Crystal  Symmetry  Case  Theory  Remark  Result
BaSrCu3O5  C2/m  C2/m atomic arrangement with 100% mixed pairs  DFT (LDA)  -  density of states within about 0.4 eV of the Fermi level 0.318 states/eV per atom
HfSnO4  P-4m2  at 12 GPa  DFT-r2SCAN  -  electron effective mass 0.33 m_e
KDyTe2  R-3m  -  DFT-PBEsol  -  lowest optical phonon at the zone centre (negative if imaginary) 88.84 cm⁻¹
KLuO2  P63/mmc  -  DFT-r2SCAN  -  volume 15.3 Å³/atom
Fe5Si7  I4mm  -1% (001) biaxial strain  DFT-PBEsol  -  lattice constant a 7.294 Å; lattice constant c 5.532 Å; density 5.369 g/cm³; mean distance to the nearest neighbour 2.265 Å; shortest distance from Fe to its first shell of neighbours 2.168 Å; longest distance from Fe to its first shell of neighbours 2.481 Å
Tl2Cu2ZrSe4  C2/m  +0.5% biaxial strain in the (001) plane  DFT-r2SCAN  -  energy relative to the unstrained cell 0.256 meV/atom; mean in-plane stress, positive in tension 0.421 GPa
Hf3Nb2C4  C2/m  -  DFT-r2SCAN  -  density 10.74 g/cm³; mean distance to the nearest neighbour 2.214 Å; lattice constant a 10.81 Å; lattice constant b 3.250 Å; lattice constant c 7.939 Å; β of the conventional cell 121.5 °
NbW2MoS8  Pmm2  -  PBEsol+DMFT  -  largest lasting moment of a d shell in the paramagnet 0.120 μB; largest instantaneous moment of a d shell 1.740 μB; mass enhancement of the quasiparticles 1.089
CsNa2AsSe4  I-42m  -  DFT-HSE06  -  calculated band gap 2.44 eV
CaLaIn4  F-43m  -  DFT-HSE06  -  volume 27.4 Å³/atom
La3LuSc2O9  P3m1  -1% (0001) biaxial strain  DFT-r2SCAN  -  energy relative to the unstrained cell 2.519 meV/atom; mean in-plane stress, positive in tension -2.679 GPa
BaSrRu2O6  P3m1  -  vdW-DF2  doubtful: it includes the strain energy of another functional's geometry  formation energy -2.11 eV/atom
MgAl10O16  R3m  +1.6% strain along the [1-100] axis, no transverse cell relaxation  rigid-ion Morse (force field)  -  energy relative to the unstrained cell 2.824 meV/atom; uniaxial stress, positive in tension 6.201 GPa
ordered Mg0.625Zn0.375S  Pm  -  DFT-HSE06  -  calculated smallest direct gap 3.956 eV
Y4RuNi3  I4/mmm  I4/mmm atomic arrangement with 42% mixed pairs  WC  doubtful: it includes the strain energy of another functional's geometry  formation energy -0.34 eV/atom
RuAu4Cu3  Pmmm  -  PET-OMat-S (machine-learned potential)  without LO-TO splitting  highest zone-center phonon 198 cm-1